At the r2SCAN + T-matrix and Boltzmann transport level, the I(C) defect in 4H-SiC (4H, hex. C site, net charge +3, excl. free-carrier scattering, orientation avg.) (remark: this method missed its lab check on dopants that give free carriers; the defect's scattering is probably a little low; rough, as it's largely extrapolated to long waves) shows a kL (300 K, defect conc. 1e21 cm⁻³) of 44.6 W m⁻¹ K⁻¹.